First-principles data

With r2SCAN, we obtain for In₄Au₄BiSb₃ (P4̄3m) a volumetric mass density of 9.866 g/cm³, a mean NN distance of 2.900 Å, a cell length a of 6.743 Å and a ⟨dNN⟩ (Au site, 8-fold coordination) of 2.920 Å.

Calculations on SnGeAs₂Se₂ (Pnna) with r2SCAN+D3(BJ) yield a volumetric mass density of 4.988 g/cm³, a mean NN distance of 2.423 Å, a cell length a of 5.126 Å, a b lattice parameter of 10.78 Å, a c-axis lattice parameter of 12.03 Å and a mean bond length at the Ge site for 4-fold coordination of 2.422 Å.

Calculations on YGaO₃ (R3̄c) with r2SCAN yield a volumetric mass density of 6.264 g/cm³, a mean NN distance of 2.014 Å, a cell length a of 5.425 Å, a c-axis lattice parameter of 12.89 Å and a ⟨dNN⟩ (Y site, 3-fold coordination) of 2.216 Å.

Calculations on ScIr₂Ga (Fm3̄m) ((110) plane strained biaxially by -1%) with r2SCAN yield a volumetric mass density of 13.99 g/cm³, a mean NN distance of 2.662 Å, a shortest center-to-vertex distance in the Ir coordination polyhedron of 2.661 Å, a maximum first-shell Ir–neighbour separation r_max of 2.698 Å and a (110) out-of-plane strain of 0.781 %.

With r2SCAN, we obtain for CdPt₃O₆ (Cmmm) a volumetric mass density of 11.13 g/cm³, a mean NN distance of 2.036 Å, a cell length a of 7.243 Å, a b lattice parameter of 10.22 Å, a c-axis lattice parameter of 3.197 Å and a ⟨dNN⟩ (Cd site, 8-fold coordination) of 2.406 Å.

With PBEsol, we obtain for ScAuF₆ (R3̄) (remark: doubtful) a volumetric mass density of 4.895 g/cm³, a cell length a of 5.406 Å and a c-axis lattice parameter of 14.31 Å.

With HSE06, we obtain for Rb₂PI₅ (I4mm) a volumetric mass density of 3.754 g/cm³, a mean NN distance of 2.999 Å, a cell length a of 8.535 Å, a c-axis lattice parameter of 10.16 Å and a mean radius of the first coordination shell around the iodine site of 2.728 Å.

Calculations on GeIBr (C2/m) with r2SCAN+rVV10 yield a volumetric mass density of 4.711 g/cm³, a mean NN distance of 2.761 Å, a cell length a of 13.70 Å, a b lattice parameter of 4.129 Å, a c-axis lattice parameter of 7.121 Å and an interaxial angle β in the conventional cell of 102.1 °.